Calculated properties

Pd3Pt2In3 (Cmmm) by r²SCAN => mass per unit volume 13.01 g/cc, formation energy with respect to competing phases 20 meV per atom, atomization energy per atom 4.40 eV per atom, electronic density of states at the Fermi level N(E_F) 0.35 per eV per atom
Cs2(NO3)Br (Imm2) by rev-vdW-DF2 => volume per atom 25 Å³/atom